Simulation summary

formula & symmetry & case & theory & frequency of the lowest Γ-point optical mode (negative values denote imaginary frequencies) [cm^-1] \\
\hline
GaAlSb2 & P-4m2 & +2% uniaxial strain along [110] & PET-OMat-S (machine-learned potential) & 57.01 \\